[r2SCAN with HSE06 band edges] zirconia (ZrO₂) (space group Pca2₁), zirconium-site cerium (remark: a further charge may be stable; not checked against measurements): lowest thermodynamically stable charge state = -1 e
[DD-RSH-CAM] 2H-molybdenum disulfide, ruthenium interstitial (remark: a lower state may be missing; a charge may not be stable; this method missed its lab check): lowest thermodynamically stable charge state = -2 e